Calculated properties

- Al5Ni4Mn7 (space group P4mm, No. 99): r²SCAN volumetric mass density 6.13 g/cm³, cohesive energy per atom 4.07 eV atom⁻¹, total DOS at the Fermi energy 0.496 per eV per atom
- Ba2HfO4 (space group I4/mmm): r²SCAN calculated smallest direct band-gap energy E_g,dir 4.04 eV
- Ti2O3 (space group P-1, No. 2): r²SCAN+U ΔE_f -3.14 eV atom⁻¹; vs lab value: Ti2O3 (Cr2O3 type, R-3c): formation enthalpy -375.5 kcal/mol (298 K)
- rutile IrO2: r²SCAN modulus of elasticity in shear 109 GPa, E 291 GPa
- TlAlF6 (space group Fm-3m): HSE06 with spin-orbit coupling where it matters, over all directions effective mass of electrons 0.57 mₑ
- TaVO5 (space group Pnma): r²SCAN+U+rVV10 incompressibility 118 GPa
- Mn3ZnO7 (space group R-3, No. 148): r²SCAN mean atomic volume 10.6 Å^3/atom
- Nd3GeS2(103) slab (space group Immm, No. 71): r²SCAN surface energy γ 0.70 J m⁻²